orthorhombic RbTlCrF₆ [#74] by PBE+U → net magnetic moment μ 0.31 Bohr magnetons per atom
Y2Ni3P5 [Ibam] by DFT (PBE) → net magnetic moment μ 0.00 Bohr magnetons per atom
tetragonal CaMnAsBi [#139], +3% (001) biaxial strain by r2SCAN meta-GGA → net magnetic moment μ 0.00 Bohr magnetons per atom
tetragonal Ca₃Cr₂O₆ [#139] by r2SCAN meta-GGA → net magnetic moment μ 0.00 Bohr magnetons per atom